DFT results

Within PBEsol+DMFT, the (0001) face of rhombohedral nickel tin antimonide (NiSnSb) in R-3m (thickness t = 7.0 Å) is found to have a largest paramagnetic-state d-shell local moment at long times of 0.077 μ_B, an instantaneous d-shell moment (maximum over sites) of 0.967 μ_B and a ratio of the quasiparticle effective mass to the band mass of 1.182.
Within PBEsol+DMFT, the (110) surface of IrRhZnAl in F-43m (8.4 Å film) is found to have a largest paramagnetic-state d-shell local moment at long times of 0.062 μ_B, an instantaneous d-shell moment (maximum over sites) of 1.115 μ_B and a ratio of the quasiparticle effective mass to the band mass of 1.065.
A film with its surfaces parallel to the (110) planes of Ti<sub>2</sub>VSn intermetallic (≈12-Å-thick layer, indices in the ordered crystal's lattice basis) was studied in PBEsol+DMFT, where its largest paramagnetic-state d-shell local moment at long times equals 0.972 μ_B, its instantaneous d-shell moment (maximum over sites) equals 2.186 μ_B and its ratio of the quasiparticle effective mass to the band mass equals 1.432.
Mg2MnO3 in Immm was studied in PBEsol+DMFT, where its largest paramagnetic-state d-shell local moment at long times equals 4.833 μ_B and its instantaneous d-shell moment (maximum over sites) equals 4.850 μ_B.
Pb<sub>Fe</sub> in rhombohedral Cs<sub>4</sub>KLiFe<sub>2</sub>F<sub>12</sub> in R-3m (1 in every 4 substituted) was studied in PBEsol+DMFT, where its largest paramagnetic-state d-shell local moment at long times equals 4.806 μ_B and its instantaneous d-shell moment (maximum over sites) equals 4.824 μ_B.
Lu substituting for Au in TiAu2 in I4/mmm (1 in 18) was studied in PBEsol+DMFT, where its largest paramagnetic-state d-shell local moment at long times equals 0.656 μ_B and its instantaneous d-shell moment (maximum over sites) equals 1.726 μ_B.
cubic copper indium chromium sulfide (CuInCr<sub>4</sub>S<sub>8</sub>) in F-43m was studied in PBEsol+DMFT, where its largest paramagnetic-state d-shell local moment at long times equals 3.142 μ_B and its instantaneous d-shell moment (maximum over sites) equals 3.345 μ_B.
The (010) surface of Co4Pt3Ni in Immm (3.7 Å film) was studied in PBEsol+DMFT, where its largest paramagnetic-state d-shell local moment at long times equals 1.699 μ_B, its instantaneous d-shell moment (maximum over sites) equals 1.929 μ_B and its ratio of the quasiparticle effective mass to the band mass equals 4.619.
Within PBEsol+DMFT, the (100) face of orthorhombic CoPTe in Pmn2<sub>1</sub> (thickness t = 3.6 Å) is found to have a largest paramagnetic-state d-shell local moment at long times of 0.269 μ_B, an instantaneous d-shell moment (maximum over sites) of 1.426 μ_B and a ratio of the quasiparticle effective mass to the band mass of 1.343.
The (010) face of monoclinic sodium copper chromium telluride (Na<sub>2</sub>Cu<sub>2</sub>CrTe<sub>4</sub>) in C2/m (thickness t = 4.0 Å) was studied in PBEsol+DMFT, where its largest paramagnetic-state d-shell local moment at long times equals 3.231 μ_B and its instantaneous d-shell moment (maximum over sites) equals 3.553 μ_B.
Within PBEsol+DMFT, rhombohedral hafnium niobium chromium nitride (Hf<sub>2</sub>NbCr<sub>2</sub>N<sub>5</sub>) in R3m is found to have a largest paramagnetic-state d-shell local moment at long times of 2.748 μ_B and an instantaneous d-shell moment (maximum over sites) of 2.999 μ_B.
The (11-20) face of trigonal BaRhTeO<sub>6</sub> in P312 (thickness t = 5.2 Å) was studied in PBEsol+DMFT, where its largest paramagnetic-state d-shell local moment at long times equals 0.626 μ_B and its instantaneous d-shell moment (maximum over sites) equals 1.361 μ_B.
Within PBEsol+DMFT, the (100) face of tetragonal yttrium nickel antimonide (YNi<sub>2</sub>Sb<sub>2</sub>) in P4/nmm (thickness t = 4.4 Å) is found to have a largest paramagnetic-state d-shell local moment at long times of 0.112 μ_B, an instantaneous d-shell moment (maximum over sites) of 1.000 μ_B and a ratio of the quasiparticle effective mass to the band mass of 1.292.
Cu<sub>In</sub> in hexagonal yttrium indium oxide (YInO<sub>3</sub>) in P6<sub>3</sub>cm (1 in every 6 substituted) was studied in PBEsol+DMFT, where its largest paramagnetic-state d-shell local moment at long times equals 0.027 μ_B and its instantaneous d-shell moment (maximum over sites) equals 0.830 μ_B.
Within PBEsol+DMFT, rhombohedral magnesium scandium manganese oxide (MgSc<sub>2</sub>MnO<sub>6</sub>) in R-3 is found to have a largest paramagnetic-state d-shell local moment at long times of 2.944 μ_B and an instantaneous d-shell moment (maximum over sites) of 3.145 μ_B.
Within PBEsol+DMFT, V substituting for Si in Fe3Si in Fm-3m (1 in 8) is found to have a largest paramagnetic-state d-shell local moment at long times of 2.383 μ_B and an instantaneous d-shell moment (maximum over sites) of 2.633 μ_B.
Within PBEsol+DMFT, the (001) surface of Ni2Cu in C2/c (8.1 Å film) is found to have a largest paramagnetic-state d-shell local moment at long times of 0.513 μ_B, an instantaneous d-shell moment (maximum over sites) of 1.024 μ_B and a ratio of the quasiparticle effective mass to the band mass of 2.939.
Within PBEsol+DMFT, Ti<sub>In</sub> in CuAl2-type AgIn<sub>2</sub> (1 in every 16 substituted) is found to have a largest paramagnetic-state d-shell local moment at long times of 0.776 μ_B and an instantaneous d-shell moment (maximum over sites) of 1.851 μ_B.
Within PBEsol+DMFT, orthorhombic titanium tungsten cobalt germanide (Ti<sub>2</sub>WCo<sub>3</sub>Ge<sub>3</sub>) in Amm2 is found to have a largest paramagnetic-state d-shell local moment at long times of 0.290 μ_B, an instantaneous d-shell moment (maximum over sites) of 1.613 μ_B and a ratio of the quasiparticle effective mass to the band mass of 1.375.
orthorhombic ordered Mo<sub>0.5</sub>W<sub>0.5</sub>Au<sub>2</sub> in Amm2 was studied in PBEsol+DMFT, where its largest paramagnetic-state d-shell local moment at long times equals 0.366 μ_B, its instantaneous d-shell moment (maximum over sites) equals 1.851 μ_B and its ratio of the quasiparticle effective mass to the band mass equals 1.134.
Within PBEsol+DMFT, the (001) face of orthorhombic titanium nickel phosphide (TiNiP) in Pnma (thickness t = 6.9 Å) is found to have a largest paramagnetic-state d-shell local moment at long times of 0.618 μ_B, an instantaneous d-shell moment (maximum over sites) of 1.714 μ_B and a ratio of the quasiparticle effective mass to the band mass of 1.478.
Within PBEsol+DMFT, S<sub>Cl</sub> in cubic potassium manganese chloride (K<sub>4</sub>MnCl<sub>6</sub>) in Im-3m (1 in every 18 substituted) is found to have a largest paramagnetic-state d-shell local moment at long times of 4.870 μ_B and an instantaneous d-shell moment (maximum over sites) of 4.883 μ_B.
The (001) face of monoclinic lanthanum rhodium germanide (LaRhGe) in C2/m (thickness t = 5.2 Å) was studied in PBEsol+DMFT, where its largest paramagnetic-state d-shell local moment at long times equals 0.032 μ_B, its instantaneous d-shell moment (maximum over sites) equals 1.194 μ_B and its ratio of the quasiparticle effective mass to the band mass equals 1.018.
The (11-20) surface of CsYMnBr6 in P312 (10.5 Å film) was studied in PBEsol+DMFT, where its largest paramagnetic-state d-shell local moment at long times equals 4.877 μ_B and its instantaneous d-shell moment (maximum over sites) equals 4.889 μ_B.